DFT-PBE run on TiNbCN [R3m], (11-20) surface, 4.6 Å film finished: avg. NN distance rNN = 2.089 Å, film thickness (nucleus to nucleus) = 3.186 Å, minimum interatomic distance = 2.034 Å